First-principles data

HSE06 on r2SCAN geometries predicts that a Zn atom (bonded to 4 O at 1.90 to 2.01 Å) in amorphous InGaZnO<sub>4</sub> (quenched, defect-free, sample ID 6) (remark: such values missed their lab check; a learned potential made the glass) has a quadrupole coupling C_Q of ⁶⁷Zn of -21.4 MHz.
HSE06 on r2SCAN geometries predicts that a Zn atom (neighbours O at 1.82, 1.89 and 1.97 Å; nearest metal Ga at 2.81 Å; 2.3 Å from the defect) at an O vacancy (charge +2; the missing O was bonded to 4 Zn; nearest metals Zn at 2.2 Å, Zn at 2.3 Å, Zn at 2.5 Å, Zn at 2.6 Å and Zn at 2.7 Å) in amorphous In-Ga-Zn oxide (In:Ga:Zn = 1:3:6) (remark: such values missed their lab check; a learned potential made the glass) has a quadrupole coupling C_Q of ⁶⁷Zn of 53.0 MHz and a field-gradient asymmetry η of 0.67.
HSE06 on r2SCAN geometries gives a Zn atom (bonded to 4 O; 2.73 Å from the defect) at interstitial H (charge -1; as H on metal; nearest metals In at 1.8 Å, Ga at 2.4 Å, Zn at 2.6 Å, Zn at 2.7 Å and Ga at 3.3 Å) in amorphous In-Ga-Zn oxide (In:Ga:Zn = 1:1:4) (remark: such values missed their lab check; a learned potential made the glass; usually not the lowest form at this charge) a quadrupole coupling C_Q of ⁶⁷Zn of 28.4 MHz.
LAK on r2SCAN geometries gives a Zn atom (bonded to 3 O; 3.37 Å from the defect) at an O vacancy holding one H (charge +1; as H on metal; the missing O was bonded to 2 Ga and 1 Zn; nearest metals Ga at 1.7 Å, Ga at 1.9 Å, Zn at 2.0 Å, In at 3.2 Å and Zn at 3.4 Å) in amorphous In-Ga-Zn oxide (In:Ga:Zn = 1:1:2) (remark: such values missed their lab check; a learned potential made the glass; the sign means little, as η is near 1) a quadrupole coupling C_Q of ⁶⁷Zn of 48.5 MHz.
HSE06 on r2SCAN geometries predicts that a Zn atom (neighbours O at 1.98, 1.99, 2.15 and 2.16 Å; H at 1.74 Å; nearest metal Zn at 2.60 Å; 1.74 Å from the defect) at interstitial H (charge -1; as H on metal; nearest metals Zn at 1.7 Å, Zn at 1.7 Å, Zn at 1.8 Å, In at 2.9 Å and Zn at 3.3 Å) in amorphous multicomponent oxide with In, Ga and Zn cations in a mole ratio of 5:1:6 (remark: such values missed their lab check; a learned potential made the glass; usually not the lowest form at this charge; includes a lasting rearrangement of the glass) has a quadrupole coupling C_Q of ⁶⁷Zn of 14.5 MHz and a field-gradient asymmetry η of 0.70.
LAK on r2SCAN geometries gives a Zn atom (bonded to 4 O; to 5 O without the defect; 3.02 Å from the defect) at an O vacancy holding two H (charge +2; as one H on metal and a hydroxyl; the missing O was bonded to 1 In and 3 Zn; nearest metals Zn at 1.9 Å, Zn at 1.9 Å, In at 2.4 Å, Zn at 2.5 Å and Zn at 3.0 Å) in a-InZnO (In:Zn = 1:3) (remark: such values missed their lab check; a learned potential made the glass) a quadrupole coupling C_Q of ⁶⁷Zn of 17.8 MHz.